PBE+U predicts that Sr4V2O9 (P63/m) has a total magnetic moment per atom of 0.00 Bohr magnetons per atom. DFT (PBEsol) gives rhombohedral GaAlO3 (#160) (+1% biaxial strain in the (0001) plane) an a-axis length of 3.118 Å, a unit cell dimension c of 35.06 Å, a volumetric mass density of 4.885 g/cm³, a mean NN distance of 1.910 Å, a distance from oxygen to the closest atom in its first coordination shell of 1.800 Å and a maximum first-shell bond length around oxygen of 2.059 Å. DFT (PBEsol) predicts that Cs2Sn2Cl3Br3 (P4mm) (-0.8% biaxial strain in the (110) plane) has an a-axis length of 5.652 Å, a unit cell dimension c of 11.27 Å, a volumetric mass density of 3.916 g/cm³, a mean NN distance of 2.995 Å, a distance from chlorine to the closest atom in its first coordination shell of 2.711 Å and a maximum first-shell bond length around chlorine of 2.827 Å. r2SCAN+rVV10 gives tetragonal NbGeSb (#129) an average DOS within approximately ±0.2 eV of the Fermi level of 0.221 states/eV per atom. DFT (PBE) predicts that a 2D slab of ZrSn2S3Se3 has a hole effective mass (harmonic mean over directions) of 0.222 m0. DFT (PBEsol) gives rhombohedral LiBiPb2O6 (#146) (-1.5% biaxial strain in the (0001) plane, other dimensions held) (remark: doubtful) a me* of 2.16 m0. DFT (PBEsol) gives trigonal Ga2CO (#156) an average DOS within approximately ±0.2 eV of the Fermi level of 0.123 states/eV per atom. DFT (PBEsol) predicts that rhombohedral PbB2GeO6 (#148) has a lowest ω_opt(Γ) (< 0 if imaginary) of 87.99 cm⁻¹. DFT (PBE) predicts that tetragonal ScBiRu2O6 (#123) (remark: doubtful) has an average DOS within approximately ±0.2 eV of the Fermi level of 0.332 states/eV per atom. Stillinger-Weber (force field) gives Cd2Hg6S5Se3 (P3m1) an atomic volume of 26.1 Å^3/atom. DFT (PBE) gives tetragonal KSrBr3 (#127) (on the lattice of KSrCl3) an incompressibility of 35 GPa. DFT (PBEsol) gives trigonal KLiNb2Se4 (#164) (+3% uniaxial strain along [11-20]) a calculated direct band gap of 1.229 eV. PET-OMAD-S (machine-learned potential) predicts that PdAu4Cu3Sn4 (C2/m) (remark: without LO-TO splitting) has a highest Γ-point phonon frequency of 194 cm⁻¹. PBE+D3(BJ) gives trigonal Mo3ReS6Se2 (#156) (+4.5% biaxial strain in the (0001) plane) an atomic volume of 18.8 Å^3/atom. DFT (PBE) gives dolomite-type MgCdC2O6 (R-3) (remark: doubtful) a hole effective mass (harmonic mean over directions) of 3.008 m0. PBE+rVV10L predicts that perovskite BaSnO3 (+1.5% uniaxial strain along [110]) has a calculated direct band gap of 0.831 eV. In the lab, unstrained BaSnO3 (cubic perovskite, Pm-3m) shows a smallest direct gap of 3.5 eV (approximate).